- WSe2 (tungsten(IV) selenide), sheet, 2L, parallel orientation, Se eclipsing Se: PBE+D3(BJ) electron affinity 3.60 eV